Calculated properties

[ωB97M-V//ωB97X-D3(BJ)] the gas-phase dissociation OF⁺ → O⁺ + F (remark: not checked against measurements; unsure, as CCSD(T) disagrees): E_diss at 0 K = 3.39 eV
[ωB97M-V//ωB97X-D3(BJ)] gas-phase dissociation GaMe2(NHMe)⁻ → GaMe2⁻ + NHMe (remark: not checked against measurements; the ion is at best metastable): E_diss at 0 K = 2.34 eV
[ωB97M-V//ωB97X-D3(BJ)] cleavage of free OsI4⁺ into OsI3 and I with the charge retained on the I fragment (remark: not checked against measurements; includes a large, rough spin-orbit shift; the ion may have a lower form): E_diss at 0 K = 3.93 eV
[ωB97M-V//ωB97X-D3(BJ)] gas-phase dissociation AcOnBu⁻ (in loosely held pieces) → CH3CH2CH2CH2OCO + CH3⁻, parent molecule: butyl acetate (remark: not checked against measurements; the ion is at best metastable): E_diss at 0 K = 3.75 eV
[ωB97M-V//ωB97X-D3(BJ)] ReO⁻ formation by gas-phase elimination of atomic O from ReO2⁻ (remark: not checked against measurements): E_diss at 0 K = 7.54 eV
[ωB97M-V//ωB97X-D3(BJ)] reaction SiF2⁺(g) → SiF⁺(g) + F(g) (remark: not checked against measurements): E_diss at 0 K = 3.04 eV
[ωB97M-V//ωB97X-D3(BJ)] gas-phase dissociation SnHMe⁻ → SnMe + H⁻ (remark: not checked against measurements): E_diss at 0 K = 2.74 eV
[ωB97M-V//ωB97X-D3(BJ)] gas-phase dissociation Al(C5Me5)Me2⁻ (rearranged) → Al(C5Me5)Me + CH3⁻ (remark: not checked against measurements; the ion is at best metastable): E_diss at 0 K = 2.98 eV
[ωB97M-V//ωB97X-D3(BJ)] the gas-phase dissociation SnHI3⁺ → SnHI2⁺ + I (remark: not checked against measurements): E_diss at 0 K = 0.86 eV
[ωB97M-V//ωB97X-D3(BJ)] gas-phase dissociation Ir(Me-amd)(cod)⁺ → Ir(Me-amd) + cod⁺, Me-amd: N,N'-dimethylacetamidinato, cod: 1,5-cyclooctadiene (remark: not checked against measurements): E_diss at 0 K = 7.05 eV
[ωB97M-V//ωB97X-D3(BJ)] the gas-phase dissociation HfF4(C2H4)⁺ (in loosely held pieces) → HfF3(C2H4) + F⁺ (remark: not checked against measurements): E_diss at 0 K = 13.36 eV
[ωB97M-V//ωB97X-D3(BJ)] gas-phase dissociation GeMe3Br⁻ (in loosely held pieces) → GeMe3⁻ + Br (remark: not checked against measurements; the ion is at best metastable; a dipole-bound anion wouldn't show in this basis): E_diss at 0 K = 2.45 eV